Formula & Case & Theory & Remark & IIR per cell (in-plane, x + y) [km/mol] \\
\hline
amorphous SiO2 slab bearing 4.1 OH per square nanometer of surface & band of the C-C stretch of CH bonded to two C and Ru (the higher in wavenumber of 2 such; 2 modes per cell) at the reacting site before the step O-H* + O-Ru(C5H5)* → (O)2Ru* + CpH (earlier: RuCp2 binds at O-H and loses Cp as CpH), 1.5 nm² cell & PBEsol & not checked against measurements; one small patch, and a learned potential made the glass; rough, from few k-points & 2.0 \\